Calculated properties

interstitial-site S at the 70° asymmetric boundary joining (10 -6 -4 1) and (8 -6 -2 -9) grain surfaces in Ru (hcp), site at rank 69 of 76 in descending stability according to a machine-learned interatomic potential, solute atoms per area 0.99 nm⁻² by PBEsol (remark: not checked against measurements) => segregation energy vs. lowest-energy bulk site in Ru (E_seg < 0: bound) 0.22 eV